Calculated properties

1. Ag2RhBa2 (space group C2/m, no. 12): r2SCAN mean interband ε2 from 800 to 2500 nm 21